First-principles data

According to RPBE, a single Cr adatom on Rh(100) (remark: the same calculation in r2SCAN+rVV10 missed its lab check on metal adatoms; functionals disagree on its spin) has an energy of adsorption from the free atom (negative for stable adsorption) of -3.173 eV.
According to ωB97M-V//r²SCAN+rVV10, the reaction Sc* + 3 F* + HCOOH(g) → Sc vacancy + ScF2(HCOO)(g) + HF(g) at a top Sc atom (originally bonded to 6 F) on hexacoordinate site on the (100) face of ScF3 (1.62 nm² cell) (remark: r2SCAN+rVV10 missed its lab check on which materials etch; includes a rearrangement of the surface; the vacancy's form may be peculiar to r2SCAN+rVV10) has a total reaction energy per atom removed of 4.22 eV.